First-principles data

Compound; Symmetry; Functional; Result
PrMgPb; I4/mmm; DFT (r2SCAN); ΔE_f -0.62 eV/atom
Th2Cu2Sn; No. 127; r²SCAN+rVV10; "width of the hyperbolic energy window 0.00 eV; C* (CIE L*C*h) 6; L* 82.8; a* (redness/greenness) 1; CIELAB b* 6; minimum principal-axis plasma energy ħω_p,min 3.23 eV"
Sc3As2S; No. 71; DFT-PBEsol; compression modulus 97 GPa
SrZn2O3; No. 71; hybrid DFT (HSE06); maximum directional lattice thermal conductivity κ_lat at room temperature (BTE with HSE06 force constants) 4.31 W/(m·K)